First-principles data

Within GGA-PBE, Li3AgAuF5 (Imm2) (remark: doubtful) is found to have a density of states N(E) averaged over approximately E_F ± 0.4 eV of 0.173 states/eV per atom. A neutral Si vacancy in Y3Si2F (#115) (24-atom cell) was studied in GGA-PBE, where its density of states N(E) averaged over approximately E_F ± 0.4 eV equals 0.721 states/eV per atom. Within WC, Al substituting for Si (5-fold site) in SrHg2Si2 (Imm2) (under -1.2% of biaxial strain in the (001) plane (on the ordered crystal's own axes), 25% Al) is found to have a density of states N(E) averaged over approximately E_F ± 0.4 eV of 0.313 states/eV per atom. Within r²SCAN, a neutral Ta vacancy in TaVC2 (#123) (32-atom cell) is found to have a density of states N(E) averaged over approximately E_F ± 0.4 eV of 0.405 states/eV per atom. A15 Nb3Al (Pm-3n) was studied in GGA-PBEsol, where its density of states N(E) averaged over approximately E_F ± 0.4 eV equals 1.282 states/eV per atom. S substituting for Se (next to 6 W) in TiWBSe (P-6m2) (1 in 8) was studied in GGA-PBEsol, where its density of states N(E) averaged over approximately E_F ± 0.4 eV equals 0.398 states/eV per atom. Within GGA-PBEsol, CaF2-type NiSi2 (remark: doubtful) is found to have a density of states N(E) averaged over approximately E_F ± 0.4 eV of 0.325 states/eV per atom. Ag2NiSn (P4/nmm) was studied in GGA-PBEsol, where its density of states N(E) averaged over approximately E_F ± 0.4 eV equals 0.449 states/eV per atom. Si4CGe3 (#160) was studied in LDA, where its density of states N(E) averaged over approximately E_F ± 0.4 eV equals 0.068 states/eV per atom. Substitutional O on the N site (site 5 of 8) in ordered W0.375Mo0.625N (#156) (4.17% O) was studied in r²SCAN, where its density of states N(E) averaged over approximately E_F ± 0.4 eV equals 0.389 states/eV per atom. Ca4Si6BC (#146) was studied in GGA-PBE, where its density of states N(E) averaged over approximately E_F ± 0.4 eV equals 0.247 states/eV per atom and its mixing enthalpy with respect to R32 Ca2Si3C and R32 Ca2Si3B equals -13.16 meV per atom. Within GGA-PBE, Sb substituting for Ge (site 4 of 6) in SnSiGe2 (Pm) (8.33% Sb) (remark: doubtful) is found to have a density of states N(E) averaged over approximately E_F ± 0.4 eV of 0.161 states/eV per atom.